Simulation summary

Pt4Au5 (I4/mmm, no. 139) / r2SCAN / ωp 6.01 eV / rms band velocity at the Fermi level 5.97 ×10⁵ m/s / ρ0 × λ 9.08 ×10⁻¹⁶ Ω m² / minimum plasma frequency 5.73 eV / highest plasma frequency ωp in any direction 6.54 eV / resistivity–mean free path product along the best axis 7.42 ×10⁻¹⁶ Ω m²
PtAsTe4 (C2/m) / r²SCAN+rVV10 / ωp 5.75 eV / rms band velocity at the Fermi level 9.18 ×10⁵ m/s / ρ0 × λ 14.5 ×10⁻¹⁶ Ω m² / minimum plasma frequency 4.68 eV / highest plasma frequency ωp in any direction 6.61 eV / resistivity–mean free path product along the best axis 11.6 ×10⁻¹⁶ Ω m²
In2Ga5Sn2 (C2/m, no. 12) / r2SCAN / ωp 6.01 eV / rms band velocity at the Fermi level 9.06 ×10⁵ m/s / ρ0 × λ 13.5 ×10⁻¹⁶ Ω m² / minimum plasma frequency 5.44 eV / highest plasma frequency ωp in any direction 6.70 eV / resistivity–mean free path product along the best axis 11.4 ×10⁻¹⁶ Ω m²
Pd13S3 (Fd-3m, no. 227) / r2SCAN / ωp 2.65 eV / rms band velocity at the Fermi level 2.42 ×10⁵ m/s / ρ0 × λ 18.7 ×10⁻¹⁶ Ω m²
CaAg2 (Fd-3m, no. 227) / r2SCAN / ωp 5.24 eV / rms band velocity at the Fermi level 6.59 ×10⁵ m/s / ρ0 × λ 12.9 ×10⁻¹⁶ Ω m²
Sr2MgPd4Ga3 (P-4m2, no. 115) / r2SCAN / ωp 4.83 eV / rms band velocity at the Fermi level 6.32 ×10⁵ m/s / ρ0 × λ 13.9 ×10⁻¹⁶ Ω m² / minimum plasma frequency 4.41 eV / highest plasma frequency ωp in any direction 5.03 eV / resistivity–mean free path product along the best axis 12.2 ×10⁻¹⁶ Ω m²
HfRh4Al3 (R-3m, no. 166) / r2SCAN / ωp 3.83 eV / rms band velocity at the Fermi level 4.25 ×10⁵ m/s / ρ0 × λ 16.1 ×10⁻¹⁶ Ω m² / minimum plasma frequency 3.22 eV / highest plasma frequency ωp in any direction 4.10 eV / resistivity–mean free path product along the best axis 13.9 ×10⁻¹⁶ Ω m²
Ni4Zn5 (I4/mmm, no. 139) / r2SCAN / ωp 4.78 eV / rms band velocity at the Fermi level 4.31 ×10⁵ m/s / ρ0 × λ 10.4 ×10⁻¹⁶ Ω m² / minimum plasma frequency 4.41 eV / highest plasma frequency ωp in any direction 5.44 eV / resistivity–mean free path product along the best axis 7.85 ×10⁻¹⁶ Ω m²
Ti2Ir3In2 (R-3m) / r2SCAN / ωp 3.61 eV / rms band velocity at the Fermi level 4.84 ×10⁵ m/s / ρ0 × λ 19.8 ×10⁻¹⁶ Ω m² / minimum plasma frequency 3.43 eV / highest plasma frequency ωp in any direction 3.94 eV / resistivity–mean free path product along the best axis 17.4 ×10⁻¹⁶ Ω m²
Sc2N (R-3m, no. 166) / r2SCAN / ωp 2.57 eV / rms band velocity at the Fermi level 3.00 ×10⁵ m/s / ρ0 × λ 23.6 ×10⁻¹⁶ Ω m² / minimum plasma frequency 0.56 eV / highest plasma frequency ωp in any direction 3.12 eV / resistivity–mean free path product along the best axis 16.0 ×10⁻¹⁶ Ω m²
Mg2IrIn3 (P6_3/mmc, no. 194) / r2SCAN / ωp 4.87 eV / rms band velocity at the Fermi level 7.01 ×10⁵ m/s / ρ0 × λ 15.3 ×10⁻¹⁶ Ω m² / minimum plasma frequency 4.80 eV / highest plasma frequency ωp in any direction 5.01 eV / resistivity–mean free path product along the best axis 14.8 ×10⁻¹⁶ Ω m²
Zr6ON (P-31c) / r2SCAN / ωp 2.01 eV / rms band velocity at the Fermi level 2.05 ×10⁵ m/s / ρ0 × λ 26.9 ×10⁻¹⁶ Ω m² / minimum plasma frequency 1.78 eV / highest plasma frequency ωp in any direction 2.40 eV / resistivity–mean free path product along the best axis 20.1 ×10⁻¹⁶ Ω m²
CrAu8 (I4/mmm, no. 139) / r2SCAN / ωp 6.01 eV / rms band velocity at the Fermi level 9.06 ×10⁵ m/s / ρ0 × λ 13.1 ×10⁻¹⁶ Ω m² / minimum plasma frequency 5.92 eV / highest plasma frequency ωp in any direction 6.18 eV / resistivity–mean free path product along the best axis 12.8 ×10⁻¹⁶ Ω m²
Ba3Pt (Cmcm, no. 63) / r²SCAN+rVV10 / ωp 1.75 eV / rms band velocity at the Fermi level 2.94 ×10⁵ m/s / ρ0 × λ 51.0 ×10⁻¹⁶ Ω m² / minimum plasma frequency 1.72 eV / highest plasma frequency ωp in any direction 1.78 eV / resistivity–mean free path product along the best axis 50.1 ×10⁻¹⁶ Ω m²
Ca4Hg3Cd (R-3m, no. 166) / r2SCAN / ωp 6.06 eV / rms band velocity at the Fermi level 8.28 ×10⁵ m/s / ρ0 × λ 11.6 ×10⁻¹⁶ Ω m² / minimum plasma frequency 5.99 eV / highest plasma frequency ωp in any direction 6.09 eV / resistivity–mean free path product along the best axis 11.5 ×10⁻¹⁶ Ω m²
CrAg8 (I4/mmm, no. 139) / r2SCAN / ωp 6.11 eV / rms band velocity at the Fermi level 9.73 ×10⁵ m/s / ρ0 × λ 13.6 ×10⁻¹⁶ Ω m² / minimum plasma frequency 6.02 eV / highest plasma frequency ωp in any direction 6.29 eV / resistivity–mean free path product along the best axis 13.1 ×10⁻¹⁶ Ω m²
CoRh3Ir4 (C2/m, no. 12) / r2SCAN / ωp 5.71 eV / rms band velocity at the Fermi level 4.10 ×10⁵ m/s / ρ0 × λ 6.80 ×10⁻¹⁶ Ω m² / minimum plasma frequency 4.87 eV / highest plasma frequency ωp in any direction 6.98 eV / resistivity–mean free path product along the best axis 4.90 ×10⁻¹⁶ Ω m²
Ca3LaPt8 (P3m1) / r2SCAN / ωp 2.84 eV / rms band velocity at the Fermi level 3.19 ×10⁵ m/s / ρ0 × λ 21.8 ×10⁻¹⁶ Ω m² / minimum plasma frequency 2.06 eV / highest plasma frequency ωp in any direction 3.16 eV / resistivity–mean free path product along the best axis 18.3 ×10⁻¹⁶ Ω m²
Zr8C3O2 (C2/m, no. 12) / r2SCAN / ωp 2.45 eV / rms band velocity at the Fermi level 2.63 ×10⁵ m/s / ρ0 × λ 22.9 ×10⁻¹⁶ Ω m² / minimum plasma frequency 1.84 eV / highest plasma frequency ωp in any direction 2.99 eV / resistivity–mean free path product along the best axis 15.4 ×10⁻¹⁶ Ω m²
NiPt9Zn2 (P4/mmm) / r2SCAN / ωp 3.99 eV / rms band velocity at the Fermi level 3.16 ×10⁵ m/s / ρ0 × λ 10.8 ×10⁻¹⁶ Ω m² / minimum plasma frequency 3.61 eV / highest plasma frequency ωp in any direction 4.17 eV / resistivity–mean free path product along the best axis 9.87 ×10⁻¹⁶ Ω m²
La2PtIn8 (P4/mmm, no. 123) / r2SCAN / ωp 4.29 eV / rms band velocity at the Fermi level 6.81 ×10⁵ m/s / ρ0 × λ 19.6 ×10⁻¹⁶ Ω m² / minimum plasma frequency 3.06 eV / highest plasma frequency ωp in any direction 4.78 eV / resistivity–mean free path product along the best axis 16.2 ×10⁻¹⁶ Ω m²
CsCl-type LaHg / r2SCAN / ωp 4.81 eV / rms band velocity at the Fermi level 4.92 ×10⁵ m/s / ρ0 × λ 12.0 ×10⁻¹⁶ Ω m² / spin polarization of the current -11 %
La2Ni3AuAs4 (P-4m2, no. 115) / r2SCAN / ωp 3.24 eV / rms band velocity at the Fermi level 4.17 ×10⁵ m/s / ρ0 × λ 21.3 ×10⁻¹⁶ Ω m² / minimum plasma frequency 2.75 eV / highest plasma frequency ωp in any direction 3.46 eV / resistivity–mean free path product along the best axis 18.5 ×10⁻¹⁶ Ω m²
Nb3B4 (Immm, no. 71) / r2SCAN / ωp 5.68 eV / rms band velocity at the Fermi level 6.85 ×10⁵ m/s / ρ0 × λ 10.9 ×10⁻¹⁶ Ω m² / minimum plasma frequency 5.28 eV / highest plasma frequency ωp in any direction 6.26 eV / resistivity–mean free path product along the best axis 8.87 ×10⁻¹⁶ Ω m²
Mg2Ga5 (I4/mmm, no. 139) / r2SCAN / ωp 4.85 eV / rms band velocity at the Fermi level 8.94 ×10⁵ m/s / ρ0 × λ 19.9 ×10⁻¹⁶ Ω m² / minimum plasma frequency 3.71 eV / highest plasma frequency ωp in any direction 5.34 eV / resistivity–mean free path product along the best axis 16.9 ×10⁻¹⁶ Ω m²
NiCu5Ga2 (Pbam, no. 55) / r2SCAN / ωp 6.30 eV / rms band velocity at the Fermi level 6.92 ×10⁵ m/s / ρ0 × λ 9.14 ×10⁻¹⁶ Ω m² / minimum plasma frequency 6.07 eV / highest plasma frequency ωp in any direction 6.46 eV / resistivity–mean free path product along the best axis 9.01 ×10⁻¹⁶ Ω m²
B2 VFe / r2SCAN / ωp 5.72 eV / rms band velocity at the Fermi level 4.30 ×10⁵ m/s / ρ0 × λ 6.80 ×10⁻¹⁶ Ω m² / spin polarization of the current 21 %
Ag2GaBi (R-3m, no. 166) / r2SCAN / ωp 6.76 eV / rms band velocity at the Fermi level 10.4 ×10⁵ m/s / ρ0 × λ 11.6 ×10⁻¹⁶ Ω m² / minimum plasma frequency 6.62 eV / highest plasma frequency ωp in any direction 7.05 eV / resistivity–mean free path product along the best axis 11.3 ×10⁻¹⁶ Ω m²
TaP4 (C2/c, no. 15) / r2SCAN / ωp 3.69 eV / rms band velocity at the Fermi level 5.20 ×10⁵ m/s / ρ0 × λ 20.0 ×10⁻¹⁶ Ω m² / minimum plasma frequency 3.15 eV / highest plasma frequency ωp in any direction 4.02 eV / resistivity–mean free path product along the best axis 17.3 ×10⁻¹⁶ Ω m²
Y2ScCu4Si4 (Immm, no. 71) / r2SCAN / ωp 3.16 eV / rms band velocity at the Fermi level 5.67 ×10⁵ m/s / ρ0 × λ 29.9 ×10⁻¹⁶ Ω m² / minimum plasma frequency 2.37 eV / highest plasma frequency ωp in any direction 4.03 eV / resistivity–mean free path product along the best axis 20.6 ×10⁻¹⁶ Ω m²
BaLaCuSi3 (Fmmm) / r2SCAN / ωp 2.30 eV / rms band velocity at the Fermi level 3.29 ×10⁵ m/s / ρ0 × λ 32.5 ×10⁻¹⁶ Ω m² / minimum plasma frequency 1.80 eV / highest plasma frequency ωp in any direction 2.63 eV / resistivity–mean free path product along the best axis 24.7 ×10⁻¹⁶ Ω m²
ZrRh4Al3 (R-3m, no. 166) / r2SCAN / ωp 3.75 eV / rms band velocity at the Fermi level 4.30 ×10⁵ m/s / ρ0 × λ 16.8 ×10⁻¹⁶ Ω m² / minimum plasma frequency 3.18 eV / highest plasma frequency ωp in any direction 4.01 eV / resistivity–mean free path product along the best axis 14.5 ×10⁻¹⁶ Ω m²